Computed values

formula & symmetry & theory & mean density of states in a window of roughly ±0.4 eV centred on E_F [states/eV per atom] & spin polarization near the Fermi level [%] & maximum atom-resolved spin moment [Bohr magnetons] \\
\hline
Pb₂RuNbO₆ & No. 87 & PBEsol & 0.309 & -55.33 & 0.732 \\